Computed values

compound; case; method; remark; molecular ΔE_ads (negative for binding) [eV]
pristine (100) surface of TiN; "bis(acetylacetonato)dioxomolybdenum adsorbed on a full inhibitor layer of butanethiol (bound by BuSH → C4H9S* + ½ H2; 5.6 per nm²), less one molecule per cell,, 1.78 nm² supercell"; rev-vdW-DF2//r²SCAN+rVV10; "not checked against measurements; its electronic state is in doubt; the reference layer relaxed to a lower form"; -0.56
clean (110) facet of W; "(cyclopentadienyl)tris(dimethylamido)hafnium adsorbed on a full inhibitor layer of benzenethiol (bound by PhSH → C6H5S* + ½ H2; 2.0 per nm²), less one molecule per cell,, 1.48 nm² supercell"; r²SCAN+rVV10; not checked against measurements; -2.40
amorphous HfO2 surface with an OH density of 6.7 nm⁻²; "(cyclopentadienyl)indium adsorbed on a full inhibitor layer of (dimethylamino)trimethylsilane (bound by SiMe3(NMe2) + H* → SiC3H9* + C2H7N; 2.5 per nm²), 1.19 nm² supercell"; r²SCAN+rVV10; "not checked against measurements; one patch of a glass that a learned potential made"; -0.67
bare Cu(111); "(1-ethyl-1,4-cyclohexadiene)(ethylbenzene)ruthenium adsorbed on a full inhibitor layer of aniline (bound by aniline → C6H6N* + ½ H2; 5.4 per nm²), less one molecule per cell,, 1.48 nm² cell"; r²SCAN+rVV10; not checked against measurements; -0.71